Simulation summary

## gaseous Si(allyl)F3, name: (allyl)trifluorosilane
G0W0@ωB97X-D3(BJ)//ωB97X-D3(BJ) results
remark: not checked against measurements
BE of occupied level 15 (levels counted from the highest, degeneracies grouped): 23.0 eV
BE of occupied level 16 (levels counted from the highest, degeneracies grouped): 25.7 eV
BE of occupied level 17 (levels counted from the highest, degeneracies grouped): 37.7 eV
BE of occupied level 18 (levels counted from the highest, degeneracies grouped): 38.5 eV